Calculated properties

* MgMoN2 [P63/mmc]: r2SCAN (remark: no self-trapped carrier was found) self-trapping energy E_ST of a hole 0.00 eV